Calculated properties

At the r2SCAN + transition-state theory level, amorphous indium gallium zinc oxide (In:Ga:Zn = 5:1:3 in atomic ratio) with interstitial hydrogen (168-atom model no. 4) (remark: a learned potential made the glass; not checked against measurements) shows a ratio of the proton's diffusivity to the deuteron's (at 100 °C) of 4.1, a ratio of the proton's diffusivity to the deuteron's (at 200 °C) of 2.9, a ratio of the proton's diffusivity to the deuteron's (at 300 °C) of 2.3 and a ratio of the proton's diffusivity to the deuteron's (at 400 °C) of 2.0. According to r2SCAN + transition-state theory, amorphous indium gallium zinc oxide (In:Ga:Zn = 3:2:1 in atomic ratio) with interstitial hydrogen (174-atom model no. 2) (remark: a learned potential made the glass; not checked against measurements) has a ratio of the proton's diffusivity to the deuteron's (at 100 °C) of 2.8, a ratio of the proton's diffusivity to the deuteron's (at 200 °C) of 2.2, a ratio of the proton's diffusivity to the deuteron's (at 300 °C) of 1.9 and a ratio of the proton's diffusivity to the deuteron's (at 400 °C) of 1.8. According to r2SCAN + transition-state theory, interstitial H in amorphous In2O3 (180-atom sample no. 7) (remark: a learned potential made the glass; not checked against measurements) has a ratio of the proton's diffusivity to the deuteron's (at 100 °C) of 3.1, a ratio of the proton's diffusivity to the deuteron's (at 200 °C) of 2.4, a ratio of the proton's diffusivity to the deuteron's (at 300 °C) of 2.2 and a ratio of the proton's diffusivity to the deuteron's (at 400 °C) of 2.0. According to r2SCAN + transition-state theory, H_i defect in amorphous In-Zn oxide, cation ratio In:Zn = 1:2 (156-atom model no. 4) (remark: a learned potential made the glass; not checked against measurements) has a ratio of the proton's diffusivity to the deuteron's (at 100 °C) of 2.2, a ratio of the proton's diffusivity to the deuteron's (at 200 °C) of 1.6, a ratio of the proton's diffusivity to the deuteron's (at 300 °C) of 1.4 and a ratio of the proton's diffusivity to the deuteron's (at 400 °C) of 1.3.